DFT results

KCN4HO5 (Cc), neutral N vacancy (site 3 of 4), 24-atom cell, from the pure elements by vdW-DF2 → ΔE_f 1.40 eV
NbTa₂TiC₄ (R3m), neutral Nb-on-Ta antisite (site 1 of 2), 32-atom cell, from the pure elements by LAK (remark: doubtful: it includes the strain energy of another functional's geometry) → ΔE_f 0.37 eV
YLa₂Mg (C2/m), neutral Y vacancy, 32-atom cell, from the pure elements by r²SCAN+SOC (remark: doubtful: it includes the strain energy of another functional's geometry) → ΔE_f 1.66 eV
Pt₃ZrMg₂ (P3̄m1), neutral Zr-on-Pt antisite (next to 4 Mg and 4 Zr), 36-atom cell, from the pure elements by PBEsol → ΔE_f 2.52 eV
CoCrP2 (Pmc21), neutral O interstitial, 32-atom cell, from the pure elements by r2SCAN (remark: doubtful) → ΔE_f 1.27 eV
Ca₄Sr₄Ba (I4/mmm), neutral Ba-on-Sr antisite, 27-atom cell, from the pure elements by r²SCAN+SOC (remark: doubtful: it includes the strain energy of another functional's geometry) → ΔE_f 0.06 eV
MoWZrN₂ (Cc), neutral Zr vacancy, 30-atom cell, from the pure elements by r2SCAN → ΔE_f 3.15 eV
GaGe2Sb (I-42d), neutral Ga-on-Ge antisite, 32-atom cell, from the pure elements by r2SCAN → ΔE_f 0.02 eV
Ni₃Fe₂Ca (P6/mmm), neutral Ca interstitial, 36-atom cell, from the pure elements by PBEsol → ΔE_f 0.96 eV
ZrTaS₄ (P2/m), neutral Zr vacancy, 24-atom cell, from the pure elements by LDA (remark: doubtful: it includes the strain energy of another functional's geometry) → ΔE_f 5.47 eV
Mg12PtIn3 (P4/mmm), neutral In vacancy (site 1 of 2), 32-atom cell, from the pure elements by PBEsol → ΔE_f 1.37 eV
Ta₄B₃Sn (P6₃/mmc), neutral B vacancy (site 2 of 2), 48-atom cell, from the pure elements by r2SCAN → ΔE_f 2.45 eV